With DFT-PBEsol, we obtain for a (101) film of Nb8Ru (about 9 Å thick ({310} on the underlying cubic axes)) a lattice constant a of 9.711 angstrom, a cell parameter along the b axis of 10.24 angstrom, a mean nearest-neighbour distance of 2.641 angstrom and a geometric thickness (center to center of the outermost atoms) of 7.878 angstrom. With DFT-HSE06, we obtain for the neutral point defect V_As (site 2 of 3) in monoclinic In2Ga4As5Sb [C2] (calculated in a cell of 24 atoms) a calculated highest occupied to lowest unoccupied eigenvalue gap of 0.000 eV. With DFT-HSE06, we obtain for a tetragonal SrRh2Zn2(100) slab [I4/mmm] (4.3 Å thick layer) (remark: doubtful) a work function Φ of 3.25 eV. With SevenNet-l3i5 (machine-learned potential), we obtain for an orthorhombic Hf2TaNbGe2(001) slab [Immm] (22.0 Å thick layer) a surface energy σ of 1.33 J m⁻². With DFT-HSE06, we obtain for the point defect Ge_Al (next to 8 Al and 4 Cu) in monoclinic CuAl7 [Cm] (sublattice concentration 1/42) a D(E) averaged from about 0.4 eV below to about 0.4 eV above EF of 0.300 states/eV per atom. With r2SCAN+rVV10, we obtain for the point defect Fe_Ni (site 2 of 2) in tetragonal RhNi4Cu15 [P4/mmm] (12.5% Fe doping) a D(E) averaged from about 0.4 eV below to about 0.4 eV above EF of 0.686 states/eV per atom, a spin polarization ratio near the Fermi energy of -13.41 %, a total spin magnetic moment of the cell of 3.622 μ_B and a maximum site-projected spin moment of 3.168 μ_B. With DFT-PBEsol, we obtain for the point defect Sn_Si in tetragonal CaPd2GeSi [I4mm] (sublattice concentration 1/5) a substitutional energy of 0.57 eV. With DFT-r2SCAN, we obtain for the point defect Ru_Bi in trigonal SrBi2O6 [P-31m] (25% Ru doping) a total spin magnetic moment of the cell of 3 μ_B and a maximum site-projected spin moment of 1.701 μ_B. Calculations on the point defect Zn_Ga in trigonal InGaAsSb [P3m1] (sublattice concentration 1/9) with DFT-PBEsol yield a lattice constant a of 4.289 angstrom, a c-axis length of 7.101 angstrom, an average distance from the impurity site to the 4 nearest atoms of 2.563 angstrom and a volumetric strain based on volume per atom of -0.538 %. With DFT-HSE06, we obtain for TaMn2Si [Fm-3m] a net magnetic moment μ of 0.25 μ_B/atom. With GW (G0W0 from PBEsol), we obtain for an orthorhombic NaLiTe(010) slab [Pnma] (6.8 Å thick layer) a calculated electronic band gap of 3.77 eV. Calculations on the point defect C_P in orthorhombic FrNa2P [Pmmn] (sublattice concentration 1/8) with r2SCAN+rVV10 yield a calculated highest occupied to lowest unoccupied eigenvalue gap of 0.000 eV. With TM, we obtain for the point defect Y_Zr in hexagonal zirconium ditelluride (ZrTe2) [P63mc] (25% Y doping) a D(E) averaged from about 0.4 eV below to about 0.4 eV above EF of 0.383 states/eV per atom. Calculations on the point defect Ag_Bi in rhombohedral Ba2BiTaO6 (sublattice concentration 1/4) with DFT-PBEsol yield a substitutional energy of 3.20 eV. With DFT-PBEsol, we obtain for a neutral Mg vacancy in MgLaSn [P63/mmc] (36-atom cell) a D(E) averaged from about 0.4 eV below to about 0.4 eV above EF of 0.460 states/eV per atom. Calculations on a (110) film of RbScO2 (about 10 Å thick (on the ordered crystal's own axes)) with SCAN+rVV10 yield an electron affinity of 1.34 eV. Calculations on a neutral Li vacancy in Li2HgHF6 [C2/m] (30-atom cell, from the pure elements) with DFT-PBEsol yield an E_f of 6.04 eV. Calculations on the neutral point defect V_Pt (9-fold site) in tetragonal LaPt3Sb [I4mm] (25-atom supercell, elemental reference states) with optPBE-vdW (remark: doubtful: it includes the strain energy of another functional's geometry) yield an E_f of 1.41 eV. Calculations on an orthorhombic CoNi3(100) slab [Imm2] (4.9 Å thick layer) with DFT-HSE06 (remark: doubtful: it includes the strain energy of another functional's geometry) yield a surface energy σ of 1.65 J m⁻². Calculations on Sn2Si3C4Ge [Imm2] with mBEEF yield a D(E) averaged from about 0.2 eV below to about 0.2 eV above EF of 0.222 states/eV per atom. Calculations on the point defect Zn_Ga (4-fold site) in monoclinic gallium(III) selenide (Ga2Se3) [C2/m] (sublattice concentration 1/12) with r2SCAN+D3(BJ) yield a lattice constant a of 13.42 angstrom, a cell parameter along the b axis of 3.635 angstrom, a c-axis length of 10.35 angstrom, an average distance from the impurity site to the 4 nearest atoms of 2.467 angstrom and a volumetric strain based on volume per atom of -0.086 %. With DFT-PBEsol, we obtain for a (100)-oriented film of PdZrSb2 (~8 Å thick, indexed on the ordered crystal's axes, outermost Sb replaced by As) a mean nearest-neighbour distance of 2.682 angstrom, a geometric thickness (center to center of the outermost atoms) of 6.304 angstrom and a distance from a substituted site to the nearest host atom in the film of 2.491 angstrom. With DFT-PBEsol, we obtain for monoclinic InAu2SnBi [C2/m] a cell volume per atom of 24.6 Å3/atom. Calculations on the neutral point defect Ar_i in trigonal KLiPdCl6 [P312] (27-atom supercell, elemental reference states) with mBEEF (remark: doubtful: it includes the strain energy of another functional's geometry) yield an E_f of 0.50 eV.